Computed values

Q: What does r²SCAN+D3(BJ) give for the (0001) rhombohedral MgCuO₃ surface (R3̄) (9.1 Å thick film)?
A: The net magnetic moment is 0.20 μB/atom.

Task: estimate the PET-OMat-S (machine-learned potential) result for ordered GaSb$_{0.75}$As$_{0.25}$ (#215).
Answer: shear modulus (Hill average) 29.88 GPa, Young's modulus (Hill average) 73.97 GPa, energy of mixing from GaAs and GaSb in the F-43m structure 17.49 meV/atom, Poisson's ratio (Hill average) 0.238, Vickers hardness (empirical estimate) 4.512 GPa and longitudinal speed of sound in a polycrystal 4.066 km/s

Task: estimate the GGA-PBEsol result for a neutral Li-on-Na antisite defect (Li$_\text{Na}$) in ordered Na$_{0.5}$Li$_{0.5}$AuGe (#44) (24-atom supercell, referenced to the pure elements).
Answer: formation energy -0.29 eV

Task: estimate the GGA-PBEsol result for PdNi$_2$(010) surface (#71) (7.0 Å thick layer).
Answer: surface energy 2.30 J/m2

Q: What does r²SCAN+D3(BJ)-ATM give for BiSbSeTe$_2$ (#12)?
A: The computed band gap is 0.15 eV.

Task: estimate the PBE+D3(BJ) result for a sheet of As$_2$Se$_3$ (#14) (1 layer thick).
Answer: electron affinity 3.79 eV

Q: What does optB86b-vdW give for the (010) surface of TiGe2 (Immm) (7.0 Å film) (remark: doubtful: it includes the strain energy of another functional's geometry)?
A: The surface energy is 1.61 J/m2.

Q: What does rev-vdW-DF2 give for 1T-TiS$_2$?
A: The density of states within about 0.4 eV of the Fermi level is 0.211 states/eV per atom.

Task: estimate the GGA-PBEsol result for LaSbTe(100) surface (#129) (6.6 Å thick layer).
Answer: work function 4.37 eV

Q: What does PBE+D4 give for Sr$_4$As$_2$O(100) surface (#139) (9.7 Å thick layer)?
A: The computed band gap is 0.57 eV.

Q: What does GGA-PBEsol give for Si replacing Ga (Si$_\text{Ga}$) in a sheet of GaSe (sublattice concentration 1/18) (remark: doubtful)?
A: The work function is 3.83 eV.

Q: What does GGA-PBE give for a neutral Pb vacancy in Pb2HfTiO6 (Cm) (30-atom cell)?
A: The mean outward shift of the defect site's first shell of neighbours is 0.225 Å and the largest shift of a host atom is 0.622 Å.